Computed values

| compound | space group | system | method | remark | maximum zone-center phonon frequency (no LO-TO splitting) [1/cm] |
|---|---|---|---|---|---|
| Ga5N3As2 | R3m, No. 160 | - | DFT-PBEsol | without LO-TO splitting | 624 |
| Zn5S2Se3 | Imm2 | - | DFT-PBEsol | without LO-TO splitting | 326 |
| ScBiO3 (scandium bismuth oxide) | Cc, No. 9 | - | DFT-r2SCAN | without LO-TO splitting | 662 |
| Sr6Ag3AlSn2 | C2 | +2% uniaxial strain along [001] | SevenNet-0 (machine-learned potential) | without LO-TO splitting | 213 |
| SnP (tin phosphide) | R3m, No. 160 | - | rVV10 | without LO-TO splitting | 291 |
| BeZn5S3Te3 | P3m1, No. 156 | - | DFT-PBEsol | without LO-TO splitting | 571 |
| HfTi2S6 (hafnium titanium sulfide) | R-3, No. 148 | fixed HfZr2S6 cell | optB88-vdW | doubtful: the cells may differ in a second way, such as a distortion that only some of them made, so their differences needn't come from the stated change; without LO-TO splitting | 321 |
| hcp Ar | - | under 4 GPa pressure | r2SCAN+D3(BJ) | without LO-TO splitting | 165 |
| Sc2Se3 (scandium selenide) | Pnma, No. 62 | +1.5% (001) biaxial strain | DFT-HSE06 | without LO-TO splitting | 281 |
| Fe2Co3Ge (iron cobalt germanide) | P-3m1, No. 164 | [0001] axis strained uniaxially by -2% | MACE-MPA-0 (machine-learned potential) | without LO-TO splitting | 274 |
| HfPtS2Se2 | P3m1, No. 156 | - | rVV10 | without LO-TO splitting | 304 |
| Au3PSe4 | I-42m, No. 121 | - | LDA+U | without LO-TO splitting | 319 |
| InAl2PAs2 | Immm, No. 71 | - | DFT-r2SCAN | without LO-TO splitting | 280 |
| chalcopyrite CdGeP2 | I-42d | -1% uniaxial strain along [001] | optB88-vdW | without LO-TO splitting | 356 |
| ZrPd2P2 | P-3m1 | - | PET-OMat-S (machine-learned potential) | without LO-TO splitting | 322 |
| intermetallic PdInSn | Cmmm, No. 65 | - | DFT-PBEsol | without LO-TO splitting | 179 |
| PbZrO3 | Imma | - | DFT-PBEsol | without LO-TO splitting | 767 |
| ordered Mg0.5Zn0.5S0.75Te0.25 | Cmmm, No. 65 | fixed Mg2Cd2S3Te cell | DFT-PBEsol | without LO-TO splitting | 257 |
| Hg2PbSSe2 | P3m1, No. 156 | - | PET-MAD-S 1.6 (machine-learned potential) | without LO-TO splitting | 261 |
| TiGe2O6 | P-31m, No. 162 | fixed TiSn2O6 cell | DFT-PBEsol | without LO-TO splitting | 569 |
| CdSnSiO5 | C2/c, No. 15 | under uniaxial strain of -2.4% in the [001] direction, other dimensions fixed | DFT-PBEsol | without LO-TO splitting | 939 |
| Al4N3P | Cm, No. 8 | - | GAM | without LO-TO splitting | 633 |
| RbGeSbBr6 | P312 | - | DFT-r2SCAN | without LO-TO splitting | 187 |
| Ti3Pt3PbSi2 | Imm2 | - | DFT-PBEsol | without LO-TO splitting | 347 |
| InGa6N4Sb3 | Cm, No. 8 | - | DFT-PBEsol | without LO-TO splitting | 707 |
| herzenbergite (SnS) | - | [010] axis strained uniaxially by -1.5% | DFT (LDA) | doubtful: it relaxed to a cell whose proportions differ from the given one's by over 8%; without LO-TO splitting | 272 |
| ordered LiHgP0.5Sb0.5 | R3m, No. 160 | - | PET-MAD-S 1.6 (machine-learned potential) | without LO-TO splitting | 304 |
| K4SiCN4 | C2/m | - | DFT-r2SCAN | without LO-TO splitting | 1965 |
| InGaAl3P5 | Imm2 | +1% biaxial strain in the (001) plane, other dimensions held | DFT-PBEsol | without LO-TO splitting | 449 |
| BaCdCO3F2 | P63/m, No. 176 | - | DFT-PBEsol | without LO-TO splitting | 1440 |
| Ba2Ir2CuRhB4 | C222 | - | PET-OMat-S (machine-learned potential) | without LO-TO splitting | 616 |
| intermetallic TaW2Ru | F-43m, No. 216 | - | DFT (LDA) | without LO-TO splitting | 195 |